CoNi₂Pt₃Si₃ [Imm2, orthorhombic] was studied in HSE, where its calculated E_gap equals 0.00 eV.
C₇H₅NO₅ [P-1, triclinic] (-1.5% biaxial strain in the (001) plane) was studied in r²SCAN+D3(BJ)-ATM, where its electron band mass equals 3.47 m_e.